formula; system; functional; remark; harmonic frequency ω of the band's lowest-frequency mode [cm^-1]; maximum harmonic wavenumber among the band's modes [cm^-1]; harmonic vibrational frequency for an electric field normal to the surface [cm^-1]; harmonic vibrational frequency (E ∥ surface) [cm^-1]
α-cristobalite SiO2(101) slab bearing 4.9 single silanols (≡Si-OH) per square nanometer of surface; "band of the Si-O stretch of OH bonded to Si (mixed with the motion of the slab's own bonds; 3 modes per cell) at the reacting site after the step O-H* + SiMe3(NMe2) → O-SiMe3* + HNMe2, computational cell 1.6 nm² in area"; r2SCAN+rVV10; "such values missed their lab check in r2SCAN+rVV10; the product may have lower forms"; 949; 976; 961; 968